Relaxed structures from a DFT study of Mg on Ga's site at the Ga core of the 30° Shockley partial in GaSb (F-43m)

They can include metastable forms and reference structures, such as a clean host or a free molecule. Learned potentials proposed many of the starting structures, and made any amorphous part.

The defect in the dipole's cell (Ga287MgSb288, charge -1), relaxed in r2SCAN:
576
Lattice="23.1983 -21.2788 1.0439 21.9976 21.2788 -0.9209 0 0 17.3492" pbc="T T T"
Sb 13.516 10.181 -0.388
Ga 31.081 11.061 -0.313
Sb 18.61 6.642 -0.198
Sb 26.135 6.616 -0.165
Ga 21.125 7.515 -0.163
Ga 28.63 7.499 -0.223
Sb 21.088 10.17 -0.177
Sb 28.6 10.152 -0.227
Ga 23.6 11.042 -0.171
Ga 16.047 11.051 -0.248
Sb 16.074 13.717 -0.219
Ga 26.092 14.579 -0.163
Sb 23.712 3.086 -0.079
Ga 18.676 3.99 -0.126
Ga 26.208 3.965 -0.107
Sb 23.59 13.7 -0.131
Ga 18.602 14.59 -0.143
Sb 26.116 17.239 -0.083
Sb 18.662 17.251 -0.055
Ga 21.186 18.15 -0.026
Sb 14.018 -0.481 0.15
Ga 23.831 0.434 0.051
Ga 16.461 0.453 0.058
Ga 14.034 -3.144 0.305
Ga 29.07 -3.106 0.263
Sb 31.691 -7.504 0.433
Sb 34.229 -3.879 0.433
Ga 11.608 -6.83 0.502
Ga 34.211 -6.565 0.535
Sb 11.626 -4.216 0.51
Sb 9.078 -7.585 0.642
Ga 6.604 -3.137 0.774
Ga 36.776 -3.038 0.929
Sb 6.647 -0.457 0.935
Ga 4.211 0.479 1.048
Sb 44.598 -0.458 1.182
Ga 42.123 0.447 1.246
Sb 4.565 3.122 1.305
Sb 36.936 -0.392 1.406
Ga 7.119 3.989 1.374
Sb 7.176 6.651 1.478
Ga 37.319 4.055 1.623
Sb 37.357 6.694 1.66
Ga 9.713 7.5 1.69
Ga 12.248 11.096 1.749
Sb 12.36 3.045 1.831
Sb 34.835 3.218 1.827
Ga 32.367 7.559 1.795
Sb 32.36 10.199 1.818
Ga 14.867 3.978 1.949
Sb 14.813 6.637 1.862
Sb 29.895 6.628 1.934
Sb 17.313 10.178 1.935
Ga 27.346 11.029 1.95
Sb 10.365 -0.677 2.006
Ga 29.954 3.973 2.002
Sb 22.378 6.629 2.018
Ga 17.333 7.519 1.958
Ga 24.885 7.5 2.005
Sb 24.846 10.154 1.977
Ga 19.837 11.047 1.999
Sb 19.844 13.708 2.032
Sb 27.329 13.683 1.988
Sb 32.523 -0.44 2.132
Sb 19.945 3.096 2.068
Sb 27.473 3.069 2.057
Ga 22.449 3.977 2.078
Ga 22.359 14.588 2.06
Sb 22.401 17.251 2.138
Ga 24.907 18.148 2.116
Sb 25.133 -0.455 2.21
Ga 20.098 0.448 2.242
Ga 27.63 0.422 2.162
Ga 22.764 -17.26 2.349
Sb 17.61 -0.446 2.288
Ga 12.733 0.437 2.263
Sb 20.263 -18.165 2.383
Sb 22.831 -14.605 2.43
Ga 25.341 -13.721 2.441
Ga 22.83 -6.637 2.44
Sb 22.77 -3.984 2.37
Ga 17.753 -3.099 2.395
Ga 25.273 -3.105 2.374
Ga 17.849 -13.704 2.496
Sb 17.857 -11.055 2.523
Sb 25.365 -11.063 2.473
Ga 20.352 -10.172 2.474
Ga 27.88 -10.184 2.52
Sb 20.329 -7.519 2.456
Sb 27.876 -7.526 2.493
Ga 15.313 -6.66 2.536
Sb 15.273 -4.005 2.482
Sb 30.355 -3.983 2.478
Ga 32.865 -3.056 2.531
Ga 30.393 -6.641 2.576
Ga 10.332 -3.267 2.616
Sb 32.934 -11.098 2.682
Ga 12.862 -10.222 2.657
Sb 12.836 -7.58 2.694
Sb 35.478 -7.502 2.738
Ga 34.812 0.705 2.662
Ga 7.822 -6.721 2.829
Sb 7.838 -4.076 2.889
Ga 38.014 -6.656 2.982
Ga 8.107 0.45 2.995
Sb 38.067 -3.994 3.069
Ga 40.617 -3.13 3.167
Sb 3.048 -0.459 3.221
Ga 0.578 0.463 3.282
Sb 40.891 -0.473 3.4
Ga 38.425 0.392 3.502
Sb 8.429 3.067 3.528
Sb 38.541 3.085 3.734
Ga 36.112 7.559 3.847
Ga 10.995 3.882 3.922
Sb 10.991 6.573 3.892
Sb 13.502 10.178 3.943
Ga 33.627 4.17 3.986
Sb 33.591 6.777 3.981
Ga 13.511 7.499 4.003
Ga 31.115 11.049 4.008
Sb 18.602 6.634 4.143
Ga 28.64 7.512 4.106
Sb 28.632 10.164 4.092
Ga 16.02 11.058 4.081
Sb 16.063 13.726 4.122
Sb 16.152 3.092 4.161
Sb 31.211 3.089 4.158
Ga 26.216 3.949 4.216
Ga 18.668 3.979 4.217
Sb 26.156 6.592 4.154
Ga 21.118 7.516 4.184
Sb 21.094 10.171 4.172
Ga 23.624 11.026 4.156
Sb 23.6 13.695 4.217
Ga 18.594 14.59 4.211
Ga 26.103 14.583 4.18
Ga 31.279 0.408 4.31
Sb 23.716 3.088 4.258
Sb 26.154 17.248 4.252
Sb 18.641 17.253 4.296
Ga 21.154 18.173 4.308
Sb 28.809 -0.459 4.392
Sb 21.394 -0.448 4.396
Ga 16.292 0.448 4.428
Ga 23.88 0.44 4.372
Sb 23.999 -18.153 4.51
Ga 26.52 -17.257 4.525
Ga 21.508 -3.099 4.528
Sb 13.791 -0.476 4.545
Ga 19.021 -17.268 4.57
Sb 19.083 -14.611 4.644
Sb 26.593 -14.6 4.614
Ga 21.582 -13.719 4.608
Sb 21.599 -11.062 4.64
Ga 24.104 -10.179 4.638
Sb 24.087 -7.524 4.619
Ga 19.074 -6.641 4.626
Ga 26.598 -6.648 4.646
Sb 19.017 -3.989 4.561
Sb 26.544 -3.994 4.567
Ga 14.007 -3.126 4.646
Ga 29.052 -3.102 4.608
Ga 29.117 -13.722 4.679
Sb 29.154 -11.058 4.702
Ga 16.606 -10.179 4.702
Sb 16.582 -7.531 4.691
Sb 14.122 -11.086 4.797
Ga 31.68 -10.179 4.825
Sb 31.699 -7.503 4.769
Ga 11.543 -6.654 4.848
Sb 34.25 -3.882 4.768
Ga 34.222 -6.568 4.869
Sb 11.522 -3.984 4.862
Sb 9.072 -7.58 4.98
Ga 6.663 -3.147 5.107
Ga 36.821 -3.083 5.246
Sb 6.914 -0.478 5.213
Ga 34.902 0.699 5.175
Ga 4.415 0.456 5.337
Sb 44.507 -0.441 5.547
Ga 42.029 0.457 5.633
Sb 4.593 3.114 5.631
Sb 37.186 -0.464 5.689
Ga 7.135 3.983 5.692
Sb 7.189 6.648 5.802
Ga 37.345 4.06 5.918
Sb 37.365 6.698 5.992
Ga 9.721 7.5 6.022
Sb 34.876 3.197 6.075
Ga 12.253 11.098 6.09
Sb 12.316 3.022 6.186
Sb 14.793 6.616 6.203
Ga 32.351 7.574 6.182
Sb 32.34 10.21 6.188
Ga 14.841 3.95 6.292
Ga 29.938 3.985 6.303
Sb 29.879 6.639 6.277
Ga 17.315 7.505 6.294
Ga 24.901 7.501 6.303
Sb 24.89 10.122 6.265
Sb 17.276 10.166 6.251
Ga 19.791 11.026 6.335
Ga 27.351 11.01 6.256
Sb 27.317 13.671 6.339
Sb 32.749 -0.381 6.412
Sb 19.95 3.095 6.403
Sb 27.457 3.085 6.406
Ga 22.45 3.988 6.414
Sb 22.383 6.638 6.359
Sb 19.857 13.695 6.364
Ga 22.365 14.627 6.397
Sb 22.401 17.279 6.445
Ga 24.915 18.161 6.438
Ga 20.123 0.448 6.537
Sb 17.643 -0.454 6.559
Sb 25.096 -0.455 6.577
Ga 27.576 0.435 6.55
Sb 20.245 -18.158 6.726
Ga 22.754 -17.26 6.691
Sb 22.766 -3.985 6.713
Ga 17.754 -3.105 6.719
Ga 25.267 -3.105 6.715
Sb 22.826 -14.603 6.77
Ga 17.855 -13.702 6.827
Ga 25.336 -13.712 6.781
Sb 25.368 -11.055 6.81
Ga 20.351 -10.171 6.814
Sb 20.325 -7.519 6.8
Sb 27.887 -7.515 6.829
Ga 22.826 -6.638 6.782
Sb 15.274 -4.012 6.802
Sb 30.379 -3.959 6.808
Ga 12.562 0.418 6.764
Sb 17.856 -11.053 6.862
Ga 27.885 -10.175 6.859
Ga 15.317 -6.665 6.861
Ga 30.408 -6.624 6.908
Ga 32.895 -3.017 6.852
Sb 32.94 -11.099 7.021
Ga 12.848 -10.226 6.964
Sb 12.836 -7.585 6.96
Sb 35.474 -7.502 7.081
Ga 10.301 -3.264 7.141
Ga 7.805 -6.734 7.173
Ga 38.008 -6.654 7.334
Sb 7.815 -4.09 7.262
Sb 38.051 -3.989 7.438
Ga 40.596 -3.117 7.52
Sb 3.106 -0.446 7.48
Ga 7.938 0.484 7.498
Ga 0.63 0.462 7.561
Sb 10.286 -0.671 7.754
Sb 40.77 -0.451 7.796
Ga 38.284 0.482 7.942
Sb 8.392 3.095 7.885
Sb 38.512 3.142 8.085
Sb 10.982 6.582 8.235
Ga 36.108 7.564 8.181
Ga 10.975 3.896 8.272
Ga 33.641 4.008 8.297
Sb 33.625 6.665 8.304
Ga 13.507 7.502 8.343
Sb 13.511 10.18 8.287
Sb 28.581 10.157 8.448
Ga 16.039 11.049 8.427
Ga 31.062 11.058 8.363
Sb 16.157 3.074 8.495
Sb 31.175 3.119 8.483
Ga 18.656 3.969 8.548
Sb 18.586 6.611 8.476
Sb 26.121 6.629 8.509
Ga 21.078 7.517 8.511
Ga 28.616 7.507 8.452
Sb 21.002 10.143 8.493
Mg 23.591 11.045 8.495
Sb 16.076 13.715 8.455
Ga 18.606 14.587 8.531
Ga 26.077 14.621 8.513
Ga 31.407 0.477 8.554
Sb 23.709 3.09 8.596
Ga 26.203 3.982 8.568
Sb 23.593 13.787 8.553
Sb 18.664 17.25 8.62
Sb 26.136 17.269 8.592
Ga 21.185 18.159 8.648
Sb 21.339 -0.447 8.747
Sb 28.914 -0.449 8.688
Ga 16.453 0.441 8.733
Ga 23.829 0.439 8.725
Sb 24.009 -18.155 8.839
Sb 14.012 -0.49 8.825
Ga 19.017 -17.263 8.917
Ga 26.53 -17.259 8.851
Sb 26.599 -14.603 8.941
Ga 21.579 -13.718 8.948
Sb 19.002 -3.985 8.901
Sb 26.555 -3.984 8.901
Ga 21.495 -3.097 8.867
Ga 29.067 -3.097 8.938
Sb 19.078 -14.605 8.985
Ga 29.125 -13.733 9.01
Sb 21.602 -11.061 8.977
Sb 29.155 -11.066 9.037
Ga 16.593 -10.183 9.039
Ga 24.107 -10.176 8.977
Sb 16.565 -7.531 9.031
Sb 24.096 -7.52 8.955
Ga 19.059 -6.639 8.966
Ga 26.607 -6.64 8.981
Ga 14.029 -3.151 8.98
Sb 14.098 -11.065 9.133
Sb 31.693 -7.504 9.107
Sb 34.231 -3.88 9.108
Ga 31.679 -10.181 9.161
Ga 11.601 -6.834 9.177
Ga 34.213 -6.566 9.209
Sb 11.622 -4.22 9.185
Sb 9.072 -7.587 9.317
Ga 6.616 -3.114 9.448
Ga 36.78 -3.041 9.604
Sb 6.653 -0.44 9.611
Ga 4.212 0.484 9.722
Sb 44.597 -0.451 9.856
Ga 42.123 0.45 9.921
Sb 4.565 3.126 9.98
Ga 7.12 3.991 10.05
Sb 36.938 -0.393 10.08
Sb 7.177 6.652 10.153
Ga 37.317 4.055 10.296
Sb 37.355 6.694 10.332
Ga 9.714 7.5 10.367
Ga 12.252 11.095 10.428
Sb 12.356 3.042 10.506
Sb 34.833 3.218 10.499
Sb 14.807 6.633 10.538
Ga 32.358 7.562 10.474
Sb 32.343 10.202 10.5
Ga 14.862 3.974 10.623
Sb 29.885 6.634 10.609
Ga 17.326 7.517 10.629
Sb 17.283 10.176 10.625
Sb 10.363 -0.679 10.682
Sb 19.943 3.093 10.74
Sb 27.464 3.085 10.738
Ga 29.947 3.98 10.679
Sb 22.38 6.636 10.68
Ga 24.898 7.502 10.711
Sb 24.879 10.123 10.727
Ga 19.798 11.034 10.652
Ga 27.343 11.014 10.655
Sb 19.853 13.703 10.702
Sb 27.321 13.676 10.651
Ga 22.359 14.636 10.713
Sb 32.523 -0.439 10.804
Ga 27.625 0.434 10.84
Ga 22.445 3.987 10.75
Sb 22.392 17.284 10.829
Ga 24.907 18.157 10.788
Sb 25.132 -0.452 10.884
Ga 12.73 0.434 10.937
Ga 20.096 0.447 10.917
Ga 22.765 -17.261 11.023
Sb 22.769 -3.983 11.044
Ga 25.272 -3.102 11.048
Sb 17.608 -0.449 10.963
Sb 20.262 -18.162 11.057
Sb 22.832 -14.606 11.104
Ga 25.342 -13.721 11.116
Sb 25.367 -11.063 11.147
Ga 20.35 -10.172 11.148
Sb 20.328 -7.519 11.131
Ga 22.829 -6.636 11.114
Ga 17.751 -3.101 11.07
Ga 17.847 -13.704 11.169
Sb 17.854 -11.055 11.195
Ga 27.882 -10.184 11.194
Sb 27.877 -7.526 11.167
Ga 15.31 -6.662 11.211
Ga 30.394 -6.64 11.249
Sb 15.27 -4.008 11.158
Sb 30.355 -3.981 11.15
Ga 32.866 -3.056 11.204
Ga 12.849 -10.223 11.336
Ga 10.331 -3.269 11.293
Ga 34.813 0.704 11.333
Sb 32.937 -11.098 11.36
Sb 12.832 -7.581 11.368
Sb 35.479 -7.503 11.414
Ga 7.81 -6.723 11.503
Sb 7.837 -4.076 11.561
Ga 38.016 -6.659 11.656
Sb 38.071 -3.996 11.745
Ga 8.111 0.456 11.672
Ga 40.621 -3.129 11.842
Sb 3.05 -0.452 11.897
Ga 0.576 0.46 11.962
Sb 40.894 -0.472 12.075
Ga 38.427 0.392 12.176
Sb 8.43 3.071 12.206
Sb 38.541 3.084 12.407
Ga 36.112 7.559 12.521
Ga 10.996 3.884 12.599
Sb 10.991 6.574 12.569
Sb 13.501 10.178 12.632
Ga 33.628 4.168 12.66
Sb 33.591 6.776 12.653
Ga 13.511 7.5 12.68
Ga 31.113 11.05 12.706
Sb 16.152 3.092 12.835
Sb 31.211 3.088 12.83
Sb 18.603 6.635 12.813
Ga 21.118 7.517 12.842
Ga 28.639 7.514 12.79
Sb 21.096 10.172 12.822
Sb 28.628 10.165 12.796
Ga 16.02 11.058 12.775
Sb 16.062 13.726 12.799
Ga 26.102 14.584 12.839
Sb 23.715 3.089 12.928
Ga 18.667 3.98 12.888
Ga 26.216 3.952 12.915
Sb 26.155 6.595 12.859
Ga 23.625 11.028 12.85
Sb 23.6 13.697 12.866
Ga 18.594 14.59 12.866
Sb 26.154 17.248 12.922
Ga 23.88 0.44 13.046
Ga 31.279 0.407 12.983
Sb 18.641 17.252 12.974
Ga 21.154 18.172 13.004
Sb 28.809 -0.459 13.064
Sb 21.394 -0.448 13.07
Ga 16.292 0.448 13.102
Sb 23.997 -18.155 13.186
Ga 19.021 -17.267 13.244
Ga 26.519 -17.258 13.202
Sb 19.017 -3.989 13.236
Sb 26.544 -3.994 13.24
Ga 21.508 -3.099 13.204
Sb 13.791 -0.476 13.219
Sb 19.083 -14.61 13.318
Sb 26.593 -14.601 13.289
Ga 21.582 -13.72 13.282
Sb 21.599 -11.063 13.313
Ga 24.104 -10.179 13.311
Sb 24.087 -7.524 13.292
Ga 19.074 -6.641 13.301
Ga 26.598 -6.648 13.32
Ga 14.007 -3.126 13.321
Ga 29.052 -3.102 13.281
Ga 29.116 -13.723 13.355
Sb 29.153 -11.059 13.377
Ga 16.606 -10.179 13.375
Sb 16.582 -7.531 13.365
Sb 31.699 -7.504 13.443
Sb 34.25 -3.883 13.441
Sb 14.122 -11.087 13.469
Ga 31.679 -10.18 13.501
Ga 11.544 -6.655 13.524
Ga 34.221 -6.568 13.543
Sb 11.522 -3.984 13.538
Sb 9.071 -7.579 13.652
Ga 6.663 -3.147 13.778
Ga 34.903 0.697 13.846
Ga 36.822 -3.084 13.919
Sb 6.914 -0.478 13.887
Ga 4.415 0.455 14.014
Sb 44.507 -0.443 14.235
Ga 42.029 0.456 14.31
Sb 4.593 3.113 14.308
Sb 37.186 -0.464 14.362
Ga 7.135 3.982 14.369
Sb 7.188 6.646 14.479
Ga 37.347 4.059 14.592
Sb 34.878 3.195 14.747
Sb 37.367 6.696 14.665
Ga 9.72 7.5 14.698
Ga 12.247 11.098 14.77
Sb 12.321 3.026 14.863
Sb 14.8 6.621 14.88
Ga 32.36 7.571 14.859
Sb 17.31 10.17 14.942
Sb 32.358 10.208 14.867
Ga 14.847 3.954 14.968
Ga 29.944 3.979 14.98
Sb 22.381 6.629 15.021
Sb 29.888 6.633 14.951
Ga 17.324 7.509 14.966
Ga 24.887 7.5 15.012
Sb 24.845 10.153 15.021
Ga 19.836 11.041 14.989
Ga 27.345 11.025 14.964
Sb 19.849 13.702 15.033
Sb 27.323 13.677 15.001
Ga 22.364 14.587 15.045
Sb 32.751 -0.383 15.084
Sb 19.951 3.097 15.075
Sb 27.466 3.071 15.087
Ga 22.454 3.977 15.087
Sb 22.41 17.25 15.135
Ga 24.917 18.153 15.109
Sb 17.644 -0.451 15.233
Ga 20.125 0.449 15.212
Ga 27.58 0.423 15.228
Sb 25.098 -0.457 15.251
Sb 20.244 -18.158 15.401
Ga 22.754 -17.26 15.367
Sb 22.825 -14.604 15.445
Sb 22.766 -3.986 15.387
Ga 17.755 -3.103 15.394
Ga 25.268 -3.107 15.389
Ga 12.565 0.421 15.438
Ga 17.857 -13.702 15.501
Ga 25.335 -13.713 15.456
Sb 17.858 -11.053 15.534
Sb 25.366 -11.056 15.484
Ga 20.353 -10.171 15.487
Ga 27.883 -10.176 15.533
Sb 20.326 -7.519 15.474
Sb 27.886 -7.516 15.503
Ga 15.319 -6.663 15.536
Ga 22.827 -6.639 15.456
Sb 15.276 -4.01 15.477
Sb 30.379 -3.962 15.48
Ga 32.894 -3.018 15.525
Ga 12.862 -10.225 15.641
Sb 12.84 -7.585 15.634
Ga 30.407 -6.626 15.581
Sb 32.935 -11.099 15.698
Sb 35.473 -7.502 15.757
Ga 7.815 -6.732 15.846
Ga 10.302 -3.262 15.816
Sb 7.814 -4.09 15.935
Ga 38.006 -6.652 16.008
Sb 38.047 -3.987 16.114
Ga 40.592 -3.118 16.194
Sb 3.105 -0.452 16.156
Ga 0.631 0.463 16.242
Ga 7.935 0.477 16.175
Sb 10.288 -0.669 16.429
Sb 40.768 -0.452 16.472
Ga 38.282 0.482 16.617
Sb 8.391 3.09 16.561
Sb 38.512 3.142 16.76
Ga 10.975 3.896 16.947
Sb 10.983 6.582 16.91
Ga 36.115 7.563 16.855
Ga 33.647 4.003 16.97
Sb 33.634 6.66 16.978
Ga 13.51 7.503 17.017
Ga 31.41 0.471 17.228
Sb 16.172 3.091 17.171
Sb 31.183 3.113 17.157
Sb 28.92 -0.461 17.362
Sb 21.341 -0.447 17.421
Sb 24.009 -18.155 17.515
Ga 26.53 -17.26 17.527
Ga 21.497 -3.098 17.542
Ga 19.017 -17.264 17.593
Sb 26.597 -14.604 17.617
Ga 21.579 -13.718 17.622
Sb 24.095 -7.521 17.63
Ga 19.061 -6.638 17.641
Sb 19.003 -3.984 17.576
Sb 26.555 -3.986 17.576
Sb 19.078 -14.606 17.66
Ga 29.123 -13.733 17.685
Sb 21.602 -11.061 17.652
Sb 29.151 -11.066 17.712
Ga 16.602 -10.182 17.714
Ga 24.107 -10.177 17.651
Sb 16.568 -7.53 17.706
Ga 26.606 -6.642 17.656
Sb 14.111 -11.066 17.807
Ga 31.673 -10.181 17.836
